At the harmonic transition-state theory on rev-vdW-DF2 level, the reaction Ru(PhEt)(chd)* + O* → Ru(cyclo[CH2CHCHCHCHCH])(PhEt)* + OH* on Ru(10-11) (PhEt: ethylbenzene, chd: 1,3-cyclohexadiene) (remark: this method missed its lab check on barriers; an adsorbed state has a lower form, perhaps behind a barrier; a lower path, on which other bonds change too, may exist) shows a log10 of the forward rate constant in s⁻¹ (200 °C, per site at unit coverages) of -7.1, a log10 of the forward rate constant in s⁻¹ (300 °C, per site at unit coverages) of -3.5 and a log10 of the forward rate constant in s⁻¹ (400 °C, per site at unit coverages) of -1.0.